formula	space group	case	method	result
RuSb	Pnma	(101) surface	learned potential, on a structure that it relaxed and DFT didn't	machine-learning force field (MLFF) adsorption energy ΔE_ads of H at a geometry relaxed only with the MLFF -0.50 eV; machine-learning force field (MLFF) adsorption energy ΔE_ads of O at a geometry relaxed only with the MLFF 0.63 eV; ΔΔE_ads(H − O) with both relaxation and energies from a machine-learning interatomic potential and no DFT relaxation -1.13 eV
GaInNi₄Tm₂	Pmm2	(001) surface	learned potential, on a structure that it relaxed and DFT didn't	machine-learning force field (MLFF) adsorption energy ΔE_ads of H at a geometry relaxed only with the MLFF -0.33 eV; machine-learning force field (MLFF) adsorption energy ΔE_ads of N at a geometry relaxed only with the MLFF -0.65 eV; ΔΔE_ads(H − N) with both relaxation and energies from a machine-learning interatomic potential and no DFT relaxation 0.33 eV